DFT results

At the RPBE//rev-vdW-DF2 level, the reaction chd* → cyclo[CH2CHCHCHCHCH]* + H* on Al-terminated RuAl(100) (chd: 1,3-cyclohexadiene) (remark: not checked against measurements) shows a reaction energy (each species adsorbed separately) of 0.17 eV.

At the optB88-vdW//rev-vdW-DF2 level, the bond-breaking step that turns adsorbed SiF<sub>3</sub> into adsorbed SiF<sub>2</sub> plus fluorine adatom on Ni/Si-terminated NiSi(111) (remark: not checked against measurements) shows a reaction energy (each species adsorbed separately) of -0.24 eV.